Calculated properties

SrMg₆Ni₆ [Immm] by r2SCAN → small-sphere absorption in water over the 400–700 nm range 18 μm²/μm³, small-sphere absorption in water over the 700–1350 nm range 5.3 μm²/μm³
Ca₃Ga₄Al₄ [Immm] by r2SCAN → imaginary part of the interband dielectric function at 3 eV 18, imaginary part of the interband dielectric function at 5 eV 4.9